TaCaBaN3 (space group Cmcm) was studied in r2SCAN + SOC, where its valence-band spin splitting equals 0.00 meV, its α (VB spin splitting) equals 0.00 eV Å, its spin-splitting energy ΔE (CB) equals 0.00 meV and its conduction-band spin-splitting constant α equals 0.00 eV Å.
Sr2YPt4Sn3 (space group P-4m2) was studied in r²SCAN, where its Sr 4d PDOS at E_F (states/eV/Sr atom) equals 0.37, its Y 4d PDOS at E_F (states/eV/Y atom) equals 0.53, its Pt 5d PDOS at E_F (states/eV/Pt atom) equals 0.22, its Sn 5s PDOS at E_F (states/eV/Sn atom) equals 0.041 and its Sn 5p PDOS at E_F (states/eV/Sn atom) equals 0.44.
Pb2Zr6O (space group P4/mnc) was studied in r²SCAN, where its DOS at E_F equals 0.56 per eV per atom.
LaY2Sn (space group P4/mmm) was studied in r²SCAN, where its absolute value of the spin moment μ_S at the La site (SOC included) equals 0.28 μB, its absolute value of the spin moment μ_S at the Y site (SOC included) equals 0.36 μB and its net spin magnetic moment including spin–orbit interaction equals 1.57 μB per formula unit.
C21H14BrClN2 (space group P-1) was studied in r2SCAN+rVV10, where its electron m* at 24° relative to [101] equals 3.4 m0, its electron m* at 31° relative to [10−1] equals 11 m0 and its electron effective mass at 10° from the b axis equals 22 m0.
FeMg30BaO32 (space group P4/mmm) was studied in r2SCAN+U, where its electron occupation of the 5p subshell per barium atom equals 5.6, its centroid of the occupied Ba 5p PDOS (E_VBM = 0) equals -10.97 eV, its electron occupation of the 3d subshell per iron atom equals 6.2, its centroid of the occupied Fe 3d PDOS (E_VBM = 0) equals -3.05 eV, its electron occupation of the 2p subshell per oxygen atom equals 5.5 and its centroid of the occupied O 2p PDOS (E_VBM = 0) equals -3.94 eV.
Cu2TlRbCl4 (space group I222) was studied in r2SCAN+rVV10, where its average partial charge on rubidium by Bader partitioning equals 0.85 e, its average partial charge on thallium by Bader partitioning equals 0.74 e, its average partial charge on copper by Bader partitioning equals 0.55 e and its average partial charge on chlorine by Bader partitioning equals -0.67 e.
Within r²SCAN, Ba3Al5 (space group P63/mmc) is found to have a G-modulus of 21.0 GPa, a Young's modulus of 52.8 GPa, a Poisson ratio of 0.26, a ρ_calc of 3.87 g cm⁻³, a bulk modulus (K) of 36.0 GPa and an elastic anisotropy index Aᵁ of 0.72.
Within r2SCAN+rVV10, SnGa4Sb2Te (space group I-42m) is found to have an in-plane (ab) electron effective mass of 0.036 m0 and an effective mass of electrons along the crystallographic c axis of 0.036 m0.
Within r²SCAN, Ga7ZnSr2 (space group P-4m2) is found to have an interband contribution to ε_2 at 3 eV of 21 and an interband contribution to ε_2 at 5 eV of 5.3.
ZrSiAs (space group P4/nmm) was studied in r²SCAN, where its interband contribution to ε_2 at 3 eV equals 19 and its interband contribution to ε_2 at 5 eV equals 15.
Within r²SCAN, Zn2Ge3O8 (space group P4_332) is found to have an electron DOS effective mass of 0.29 m0, a N_c at 300 K of 4e+18 cm⁻³, an energy separation between the two lowest conduction bands of 2.45 eV, a hole effective mass m_h* of 4.2 m0, a valence band DOS mass of 13 m0 and a valence band effective density of states N_v at 300 K of 1.1e+21 cm⁻³.
Within r²SCAN, PrNdO2S (space group P3m1) is found to have a Nd–O nearest-neighbor distance of 2.38 Å, a Pr–O nearest-neighbor distance of 2.39 Å and a Nd–S nearest-neighbor distance of 3.00 Å.
MnCaO2 (space group Fd-3m) was studied in r2SCAN+U, where its magnetic moment per atom equals 0.00 μB per atom.
Within r²SCAN, PdMg2CaBa (space group P4/mmm) is found to have a ΔE_f of -0.31 eV per atom.
FeK2Cl4 (space group P2_1) was studied in r2SCAN+U+rVV10, where its V_zz at the Fe nucleus equals 19.2 ×10²¹ V/m² and its quadrupole asymmetry parameter for iron equals 0.11.